DFT results

We ran DFT (r2SCAN) on the Ta-Nb-W compound TaNb4W3 in #53 and found that its enthalpy of formation is -0.03 eV per atom.

We ran r2SCAN+rVV10 shifted to the HSE06 gap on the sodium silver chloride NaAg2Cl5 in #63 and found that its lowest photon energy with direct absorption coefficient α_dir ≥ 10 μm⁻¹ is 1.44 eV and its theoretical maximum power conversion efficiency of a 0.5 μm thick solar cell from direct absorption is 27.9 %.

We ran DFT (r2SCAN) on the Ti-Mo-Fe compound Ti6MoFe5 in #71 and found that its enthalpy of formation is -0.16 eV per atom.

When the Sr-Mg-Au-Al compound SrMgAu4Al2 in #166 is calculated with DFT (r2SCAN), the orbital-resolved DOS at EF for Sr 4d (eV⁻¹ per Sr atom) is 0.43, the orbital-resolved DOS at EF for Au 5d (eV⁻¹ per Au atom) is 0.075 and the orbital-resolved DOS at EF for Al 3p (eV⁻¹ per Al atom) is 0.43.

When hafnium indium carbide (Hf2InC) in #160 is calculated with DFT (r2SCAN), the imaginary part of the interband dielectric function at 0.5 eV is 37, the imaginary part of the interband dielectric function at 0.75 eV is 29, the imaginary part of the interband dielectric function at 1 eV is 29, the imaginary part of the interband dielectric function at 1.25 eV is 20, the imaginary part of the interband dielectric function at 1.5 eV is 15 and the imaginary part of the interband dielectric function at 2 eV is 14.

We ran DFT (r2SCAN) on the calcium cobalt gold nitride Ca2CoAuN in #123 and found that its net magnetic moment μ is 0.00 μB/atom.

We ran DFT (r2SCAN) on the bismuth scandium niobium oxide Bi6ScNb3O18 in #1 and found that its stiffness matrix element C24 is -2.6 GPa, its stiffness matrix element C25 is -2.6 GPa, its stiffness matrix element C26 is 2.5 GPa, its stiffness matrix element C34 is -1.2 GPa, its stiffness matrix element C35 is 0.3 GPa and its stiffness matrix element C36 is 3.7 GPa.

We ran r2SCAN+rVV10 on Tl3PbIn3Br8 in R-3m and found that its volume is 37.7 Å³ per atom.